When Hg substituting for Mg (Hg_Mg) in MgO (charge +2, spin 1, about Oh symmetry, nucleus: Mg with 6 O at 2.05 to 2.16 Å, 3.05 Å from the atom with the most spin, mean of 12 alike) is calculated with HSE06 (remark: the isotropic part lacks core polarization), the ²⁵Mg A-tensor eigenvalue closest to zero is 0.42 MHz, the ²⁵Mg principal hyperfine coupling constant of intermediate magnitude is 0.56 MHz and the ²⁵Mg principal hyperfine coupling constant of largest magnitude is 0.66 MHz. When the complex formed by Mg substituting for Al and Zn substituting for Al (Mg_Al–Zn_Al) in alpha-Al2O3 in R-3c, #167 (charge +1, spin 3/2, about C1 symmetry, nucleus: Mg with 6 O at 1.93 to 2.33 Å, part of the defect, 2.33 Å from the atom with the most spin) is calculated with HSE06 (remark: the isotropic part lacks core polarization), the ²⁵Mg A-tensor eigenvalue closest to zero is 0.59 MHz, the ²⁵Mg principal hyperfine coupling constant of intermediate magnitude is 1.31 MHz and the ²⁵Mg principal hyperfine coupling constant of largest magnitude is 1.34 MHz. We ran HSE06 on Mg on Hf's site next to Ta on Hf's site in HfO2 in Pca21 (charge -2, spin 1/2, about C1 symmetry, nucleus: Mg with 6 O at 2.12 to 2.30 Å, part of the defect, 3.65 Å from the atom with the most spin) (remark: the electron may be partly the host's own; the isotropic part lacks core polarization) and found that its ²⁵Mg A-tensor eigenvalue closest to zero is -0.13 MHz, its ²⁵Mg principal hyperfine coupling constant of intermediate magnitude is -0.15 MHz and its ²⁵Mg principal hyperfine coupling constant of largest magnitude is -0.40 MHz.